First-principles data

1. Ca3Ce2UN6 in C2/m: DFT-r2SCAN mean Bader basin volume V_Bader of Ca 12.7 Å3, mean Bader basin volume V_Bader of Ce 17.4 Å3, mean Bader basin volume V_Bader of U 16.3 Å3, mean Bader basin volume V_Bader of N 16.4 Å3
2. Ca3Ag8Bi in R3m: DFT-r2SCAN Ag 4d electron count per atom (filled states) 9.9, mean energy of the filled silver 4d states measured from the Fermi level -4.99 eV, Bi 6s electron count per atom (filled states) 1.9, mean energy of the filled bismuth 6s states measured from the Fermi level -10.96 eV, Bi 6p electron count per atom (filled states) 4.2, mean energy of the filled bismuth 6p states measured from the Fermi level -2.59 eV
3. Hf3NbRu4 in Pmmm: DFT-r2SCAN D(EF) 0.47 per eV per atom
4. C8H14Br2N2O2 in P2_1/c: r2SCAN+rVV10 electron band mass 3.40 m0
5. BaCaPCl in R3m: DFT-HSE06 calculated bandgap energy 2.00 eV
6. Zn2Mn(AsO4)2 in P-1: r2SCAN+U mean net atomic charge of Zn from Bader analysis 1.42 e, mean net atomic charge of Mn from Bader analysis 1.58 e, mean net atomic charge of As from Bader analysis 2.83 e, mean net atomic charge of O from Bader analysis -1.26 e
7. Ca5Ga2Sb6 in Pbam: r2SCAN+rVV10 elastic constant C44 25.8 GPa, elastic constant C55 20.5 GPa, elastic constant C66 31.0 GPa
8. La7FeBr12 in R-3: DFT-HSE06 calculated bandgap energy 0.62 eV
9. Rb3Pm3ThSe8 in R-3m: r2SCAN+rVV10 mean atomic volume 33.9 Å³/atom
10. Eu2As6O11 in P1: DFT-r2SCAN E_form -1.75 eV/atom
11. Sc5PdAl4 in P4/mmm: DFT-r2SCAN bulk resistivity times mean free path along the axis where the product is largest 38.3 ×10⁻¹⁶ Ω m²
12. Sc3Rh2Si2 in Pbcm: DFT-r2SCAN mean net atomic charge of Sc from Bader analysis 1.57 e, mean net atomic charge of Rh from Bader analysis -1.71 e, mean net atomic charge of Si from Bader analysis -0.64 e
13. In2VO5 in Pna21: r2SCAN+U electron band mass 3.80 m0
14. Ba4Pd2Ag in Cm: DFT-r2SCAN mean Bader basin volume V_Bader of Ba 35.8 Å3, mean Bader basin volume V_Bader of Pd 38.2 Å3, mean Bader basin volume V_Bader of Ag 42.0 Å3
15. Pt3AgGa2 in P4/mmm: DFT-r2SCAN volume-specific absorption cross-section σ_abs/V of a small sphere in H₂O (400–700 nm) 18 μm²/μm³, volume-specific absorption cross-section σ_abs/V of a small sphere in H₂O (700–1350 nm) 5.8 μm²/μm³
16. VPt9Zn2 in P4/mmm: DFT-r2SCAN V 3d electron count per atom (filled states) 3.8, mean energy of the filled vanadium 3d states measured from the Fermi level -2.45 eV, Pt 5d electron count per atom (filled states) 9.0, mean energy of the filled platinum 5d states measured from the Fermi level -3.56 eV, Zn 3d electron count per atom (filled states) 10, mean energy of the filled zinc 3d states measured from the Fermi level -7.09 eV